Calculated properties

When an excess Ni atom in non-crystalline Ga2O3 (total charge +2, sample mean over the set of cells) is calculated with DD-PBE0 on r2SCAN geometries (remark: not checked against measurements; a learned potential made the glass), the migration energy barrier to a distance of 10 Å, referenced to the lowest site is 2.61 eV.